formula & symmetry & functional & formation enthalpy [eV/atom] \\
\hline
V$_{5}$ReSi$_{2}$ & P-4m2 & r2SCAN & -0.59 \\
CdP$_{2}$ & C222$_{1}$ & HSEsol & -0.15 \\